Calculated properties

H-terminated Si(001)-(2×1), reaction SiH4(g) + H* → SiH3* + H2(g) (exchange with a surface group; the two bonds swap partners) at a surface Ge atom next to Si, lateral cell area of 2.36 nm² | transition-state theory on rev-vdW-DF2//r²SCAN+rVV10 (remark: not checked against measurements) | log10 of the rate of crossing the barrier in s⁻¹ (from the gas at 1 Torr, per free site, 400 °C) -12.2 | log10 of the rate of crossing the barrier in s⁻¹ (from the gas at 1 Torr, per free site, 600 °C) -8.5 | log10 of the rate of crossing the barrier in s⁻¹ (from the gas at 1 Torr, per free site, 800 °C) -6.1 | log10 of the rate of crossing the barrier in s⁻¹ (from the gas at 1 Torr, per free site, 1000 °C) -4.5
α-cristobalite SiO2(101) surface with 4.9 single silanol groups/nm², reaction O-InMe2* + NH2 → O-InMe(CH2)* + NH3 (hydrogen abstraction by a radical; following O-H* + InMe3 → O-InMe2* + CH4; the grafted In is bonded to one O and one OH of the surface), lateral cell size 1.63 nm² | transition-state theory on r²SCAN+rVV10 (remark: not checked against measurements; depends by tenths of an eV on whether the radical is hydrogen-bonded; depends on whether the radical takes a hydrogen bond) | log10 of the rate of crossing the barrier in s⁻¹ (from the gas at 1 Torr, per free site, 100 °C) 1.3 | log10 of the rate of crossing the barrier in s⁻¹ (from the gas at 1 Torr, per free site, 200 °C) 1.7 | log10 of the rate of crossing the barrier in s⁻¹ (from the gas at 1 Torr, per free site, 300 °C) 2.0 | log10 of the rate of crossing the barrier in s⁻¹ (from the gas at 1 Torr, per free site, 400 °C) 2.2 | log10 of the rate constant of crossing the barrier in s⁻¹ (from the adsorbed state, 100 °C) 7.7 | log10 of the rate constant of crossing the barrier in s⁻¹ (from the adsorbed state, 200 °C) 8.6
Cl-covered Si0.75Ge0.25(001)-2×1, strained to the lattice of Si (−1.0%), reaction GeH4(g) + Cl* → H* + GeH3Cl(g) (exchange with a surface group; the two bonds swap partners) at a surface Si atom, 2.36 nm² cell | transition-state theory on ωB97M-V//r²SCAN+rVV10 with a CCSD(T) cluster correction (remark: not checked against measurements; one random arrangement of the alloy) | log10 of the rate of crossing the barrier in s⁻¹ (from the gas at 1 Torr, per free site, 400 °C) -9.4 | log10 of the rate of crossing the barrier in s⁻¹ (from the gas at 1 Torr, per free site, 600 °C) -6.5 | log10 of the rate of crossing the barrier in s⁻¹ (from the gas at 1 Torr, per free site, 800 °C) -4.6 | log10 of the rate of crossing the barrier in s⁻¹ (from the gas at 1 Torr, per free site, 1000 °C) -3.3
hydrogen-terminated silicon (110) with one Si-H bond per top-layer atom, etch step (*Si)(*SiH)2SiF + H2O(g) → (*Si)(*SiH)SiF(OH) + *SiH2 (H2O breaking the Si-Si chain bond), 1.25 nm² slab model | transition-state theory on HSE06-D3(BJ)//r²SCAN+rVV10 with a CCSD(T) cluster correction (remark: r2SCAN+rVV10 missed its lab check on barriers) | log10 of the rate of crossing the barrier in s⁻¹ (from the gas at 1 Torr, per free site, 25 °C) -29.1 | log10 of the rate of crossing the barrier in s⁻¹ (from the gas at 1 Torr, per free site, 250 °C) -15.6 | log10 of the rate of crossing the barrier in s⁻¹ (from the gas at 1 Torr, per free site, 600 °C) -8.3 | log10 of the rate constant of crossing the barrier in s⁻¹ (from the adsorbed state, 25 °C) -22.9 | log10 of the rate constant of crossing the barrier in s⁻¹ (from the adsorbed state, 250 °C) -8.6
4H-SiC(000-1), otherwise H-terminated, reaction SiH2Cl2(g) → SiHCl2* + H* (dissociative adsorption) at two neighbouring top atoms (bare C and bare C), lateral cell area of 0.98 nm² | transition-state theory on r²SCAN+rVV10 (remark: this method missed its lab check on barriers; a spin crossing wasn't calculated) | log10 of the rate of crossing the barrier in s⁻¹ (from the gas at 1 Torr, per free site, 1100 °C) 3.5 | log10 of the rate of crossing the barrier in s⁻¹ (from the gas at 1 Torr, per free site, 1350 °C) 3.5 | log10 of the rate of crossing the barrier in s⁻¹ (from the gas at 1 Torr, per free site, 1600 °C) 3.5 | log10 of the rate constant of crossing the barrier in s⁻¹ (from the adsorbed state, 1100 °C) 12.5
H/Ge(100)-(2×1) with H-Ge-Ge-H dimers, etch step (*Ge)2(*GeH)GeH + HBr(g) → (*Ge)2GeHBr + *GeH2 (HBr breaking the Ge-Ge dimer bond), 1.28 nm² slab model | transition-state theory on RPBE//r²SCAN+rVV10 (remark: r2SCAN+rVV10 missed its lab check on barriers; a lower path may exist) | log10 of the rate of crossing the barrier in s⁻¹ (from the gas at 1 Torr, per free site, 25 °C) -20.2 | log10 of the rate of crossing the barrier in s⁻¹ (from the gas at 1 Torr, per free site, 250 °C) -10.2 | log10 of the rate of crossing the barrier in s⁻¹ (from the gas at 1 Torr, per free site, 600 °C) -4.7
bare anatase TiO2(101) surface, etch step NF3(g) → F (on 1 Ti) + F (on 2 Ti) + NF (on 1 O), which frees NOF (NF3 breaking its N-F bond), A = 1.16 nm² per surface cell | transition-state theory on r²SCAN+rVV10 (remark: not checked against measurements) | log10 of the rate of crossing the barrier in s⁻¹ (from the gas at 1 Torr, per free site, 25 °C) -2.0 | log10 of the rate of crossing the barrier in s⁻¹ (from the gas at 1 Torr, per free site, 250 °C) -0.4 | log10 of the rate of crossing the barrier in s⁻¹ (from the gas at 1 Torr, per free site, 600 °C) 0.6 | log10 of the rate constant of crossing the barrier in s⁻¹ (from the adsorbed state, 25 °C) 2.4 | log10 of the rate constant of crossing the barrier in s⁻¹ (from the adsorbed state, 250 °C) 6.6 | log10 of the rate constant of crossing the barrier in s⁻¹ (from the adsorbed state, 600 °C) 9.0
β-Si3N4(0001) slab capped with 6.0 NH2/nm² and 6.0 NH/nm², etch step (*N)2(*NH)Si(CF3) + HCl(g) → (*N)2(*NH)SiCl + CHF3(g) (HCl replacing CF3), 1.50 nm² slab model | transition-state theory on r²SCAN+rVV10 (remark: this method missed its lab check on barriers) | log10 of the rate of crossing the barrier in s⁻¹ (from the gas at 1 Torr, per free site, 25 °C) -28.4 | log10 of the rate of crossing the barrier in s⁻¹ (from the gas at 1 Torr, per free site, 250 °C) -14.9 | log10 of the rate of crossing the barrier in s⁻¹ (from the gas at 1 Torr, per free site, 600 °C) -7.5 | log10 of the rate constant of crossing the barrier in s⁻¹ (from the adsorbed state, 25 °C) -22.8 | log10 of the rate constant of crossing the barrier in s⁻¹ (from the adsorbed state, 250 °C) -7.9
fluorinated (-111)-oriented slab of monoclinic HfO2 with 18.3 × 10¹⁴ fluorine atoms per cm², ligand transfer F* + Al(CH3)3 → CH3* + AlF(CH3)2, which hands CH3 to a top Hf atom (originally bonded to 5 F and 3 O), A = 1.31 nm² per surface cell | transition-state theory on r²SCAN+rVV10 (remark: this method missed its lab check on barriers; a higher saddle may lie on the way; the products lie above the transition state; the starting site has a lower form; the surface is metastable, as it has a lower form) | log10 of the rate of crossing the barrier in s⁻¹ (from the gas at 1 Torr, per free site, 150 °C) 3.3 | log10 of the rate of crossing the barrier in s⁻¹ (from the gas at 1 Torr, per free site, 250 °C) 2.5 | log10 of the rate of crossing the barrier in s⁻¹ (from the gas at 1 Torr, per free site, 350 °C) 2.0 | log10 of the rate constant of crossing the barrier in s⁻¹ (from the adsorbed state, 150 °C) 7.0 | log10 of the rate constant of crossing the barrier in s⁻¹ (from the adsorbed state, 250 °C) 7.9 | log10 of the rate constant of crossing the barrier in s⁻¹ (from the adsorbed state, 350 °C) 8.4
hydrogen-covered GaN(000-1), reaction Al(CH3)3(g) + H* → Al(CH3)2* + CH4(g) (exchange with a surface group; the molecule's C atom bonds to the surface group's H atom, and the rest of the molecule stays on the surface) at a surface N atom, H-covered to 0.75 monolayer, 1.05 nm² periodic surface cell | transition-state theory on ωB97M-V//r²SCAN+rVV10 (remark: not checked against measurements) | log10 of the rate of crossing the barrier in s⁻¹ (from the gas at 1 Torr, per free site, 700 °C) 3.3 | log10 of the rate of crossing the barrier in s⁻¹ (from the gas at 1 Torr, per free site, 900 °C) 2.7 | log10 of the rate of crossing the barrier in s⁻¹ (from the gas at 1 Torr, per free site, 1100 °C) 2.3 | log10 of the rate constant of crossing the barrier in s⁻¹ (from the adsorbed state, 700 °C) 5.6 | log10 of the rate constant of crossing the barrier in s⁻¹ (from the adsorbed state, 900 °C) 7.0 | log10 of the rate constant of crossing the barrier in s⁻¹ (from the adsorbed state, 1100 °C) 7.9
bare Cu(100), etch step NF3(g) → F (on 2 Cu) + NF2 (on 3 Cu) (NF3 breaking its N-F bond), 1.01 nm² cell | transition-state theory on RPBE//r²SCAN+rVV10 (remark: not checked against measurements) | log10 of the rate of crossing the barrier in s⁻¹ (from the gas at 1 Torr, per free site, 25 °C) -8.1 | log10 of the rate of crossing the barrier in s⁻¹ (from the gas at 1 Torr, per free site, 250 °C) -3.5 | log10 of the rate of crossing the barrier in s⁻¹ (from the gas at 1 Torr, per free site, 600 °C) -0.8